{"compound": "Zr3Co2Ga4", "space_group": "P-6", "method": "r²SCAN+rVV10", "density of states within about 0.4 eV of the Fermi energy [states/eV per atom]": 0.503}
{"compound": "Pd4La2Ge3As", "space_group": "#99", "system": "v_La^{0} (next to 4 As, 4 Ge and 8 Pd), 30-atom cell", "method": "BEEF-vdW", "density of states within about 0.4 eV of the Fermi energy [states/eV per atom]": 0.589}